DFT results

α-Ge, arsenic–nitrogen complex (As_Ge–N_Ge), at the measured lattice, charge 0, atom: Ge with 1 N at 1.94 Å and 3 Ge at 2.45 to 2.53 Å, 1.9 Å from the defect; DFT (r2SCAN); Bader charge of Ge (ground state): 0.51 e; change in the Bader charge of Ge (from the perfect crystal): 0.51 e
zincblende Si0.5Ge0.5, phosphorus–hydrogen complex (P_Ge–H_i), chemically ordered alloy, defect charge 0; DFT (r2SCAN); Bader charge of Ge (one atom 6.1 Å from the defect's centre): -0.38 e